- K3AlO3 (No. 12), Pb_Al defect, 1 in 4: r2SCAN+rVV10 total spin moment m_s of the cell 1 μ_B, highest spin moment of any atom 0.235 μ_B
- ilmenite CdSnO3 (R-3), Sc substituting for Sn, 1 in 8: r2SCAN+D3(BJ)-ATM total spin moment m_s of the cell 1 μ_B, highest spin moment of any atom 0.118 μ_B
- Ca2Ga2O5 (No. 46), Co_Ga defect (4-fold site), 12.5% Co: Hartree-Fock total spin moment m_s of the cell 4 μ_B, highest spin moment of any atom 3.544 μ_B
- Mg2GeO4 (R-3), neutral Mg vacancy (site 1 of 2), 42-atom cell: DFT-PBEsol total spin moment m_s of the cell 2 μ_B, highest spin moment of any atom 0.394 μ_B
- chalcostibite CuSbS2 (No. 62), W_Cu defect, 1 in 8: r2SCANh total spin moment m_s of the cell 1 μ_B, highest spin moment of any atom 0.592 μ_B
- ZnSnSi2O7 (C2/c), Al substituting for Zn, 1 in 4: r2SCAN+rVV10 total spin moment m_s of the cell 1 μ_B, highest spin moment of any atom 0.214 μ_B
- Fr2AgInCl6 (No. 225), Zn_In defect, 1 in 4: DFT-PBEsol (remark: doubtful) total spin moment m_s of the cell 0.223 μ_B, highest spin moment of any atom 0.028 μ_B
- kesterite Cu2ZnSnSe4, Ir_Sn defect, 12.5% Ir: PBE0-1/3 (remark: doubtful: the k-mesh, or the interpolation on it, may be too coarse) total spin moment m_s of the cell 1 μ_B, highest spin moment of any atom 0.028 μ_B
- GeCu2O4 (No. 15), Fe_Cu defect, 1 in 8: DFT (LDA) (remark: doubtful: the moment doesn't fit the electron count, so bands are partly filled on this k-mesh) total spin moment m_s of the cell 3.86 μ_B, highest spin moment of any atom 3.665 μ_B
- MgIn2Se4 (No. 82), Hg_In defect (site 1 of 2), 1 in 10: MGGAC total spin moment m_s of the cell 0.993 μ_B, highest spin moment of any atom 0.102 μ_B
- SnC2O4 (C2/c), P substituting for C, 1 in 12: DFT (r2SCAN) total spin moment m_s of the cell 1 μ_B, highest spin moment of any atom 0.109 μ_B
- Rb3ScBr6 (No. 148), Se_Br defect, 1 in 18: DFT (LDA) total spin moment m_s of the cell 1 μ_B, highest spin moment of any atom 0.717 μ_B
- Mg2SiO4 (No. 36), Ru_Si defect, 1 in 6: r2SCAN+D3(BJ)-ATM total spin moment m_s of the cell 2 μ_B
- RbKTeF6 (No. 143), Cu_i⁰ defect, 27-atom cell: MS0 total spin moment m_s of the cell 1 μ_B, highest spin moment of any atom 0.575 μ_B
- NiO2, F_O defect in a sheet, 1 in 24: DFT (r2SCAN) total spin moment m_s of the cell 1 μ_B
- NiWO4 (No. 13), Pd_Ni defect, 25% Pd: vdW-DF (remark: not the ground state) total spin moment m_s of the cell 4 μ_B, highest spin moment of any atom 1.552 μ_B
- CdHg2SeTe2 (No. 119), Bi_Te defect, 1 in 10: DFT (LDA) (remark: doubtful) total spin moment m_s of the cell 0.000 μ_B, highest spin moment of any atom 0.000 μ_B
- CrRuFeGe (No. 160), V_Ge⁰ defect, 32-atom cell: DFT (r2SCAN) (remark: doubtful: the moment doesn't fit the electron count, so bands are partly filled on this k-mesh) total spin moment m_s of the cell 3.039 μ_B, highest spin moment of any atom 2.944 μ_B
- AgRhF4 (No. 14), Pd_Rh defect, 1 in 4: DFT-PBEsol total spin moment m_s of the cell 1 μ_B, highest spin moment of any atom 0.538 μ_B
- HfNb2Cr2N5 (R3m), Mo substituting for Cr (site 1 of 2), 1 in 8: HSEsol (remark: doubtful: the cells may differ in a second way, such as a distortion that only some of them made, so their differences needn't come from the stated change) total spin moment m_s of the cell 16.09 μ_B
- In3Al3P4As2 (No. 156), V_P⁰ defect (site 2 of 4), 36-atom cell: DFT (r2SCAN) (remark: doubtful: the moment doesn't fit the electron count, so bands are partly filled on this k-mesh) total spin moment m_s of the cell 0.875 μ_B, highest spin moment of any atom 0.117 μ_B
- Ba2Sr7 (No. 162), H_i⁰ defect, 27-atom cell: PBEsol+D3 (remark: doubtful) total spin moment m_s of the cell 0.002 μ_B, highest spin moment of any atom 0.000 μ_B
- Sn2OF5 (No. 12), P_O defect, 1 in 4: AM05 total spin moment m_s of the cell 1 μ_B, highest spin moment of any atom 0.722 μ_B
- Bi2Ge3O9 (P63/m), Cd substituting for Bi, 1 in 4: DFT-PBEsol (remark: doubtful: the moment doesn't fit the electron count, so bands are partly filled on this k-mesh) total spin moment m_s of the cell 0.778 μ_B, highest spin moment of any atom 0.118 μ_B